Computed values

Compound  Space group  Functional  Result
ZrScF₆  Fm3̄m  SevenNet-0 (machine-learned potential)  Voigt–Reuss–Hill shear modulus 22.47 GPa; polycrystalline Young's modulus (Hill) 61.03 GPa; elastic constant C11 192.5 GPa; elastic constant C12 11.08 GPa; elastic constant C44 3.90 GPa; VRH Poisson's ratio 0.358
Cd3Mg2Se2Te3  R3m  MACE-MPA-0+D3(BJ) (machine-learned potential)  Voigt–Reuss–Hill shear modulus 12.03 GPa; polycrystalline Young's modulus (Hill) 32.96 GPa; elastic constant C11 63.46 GPa; elastic constant C12 34.57 GPa; elastic constant C13 28.97 GPa; elastic constant C33 67.23 GPa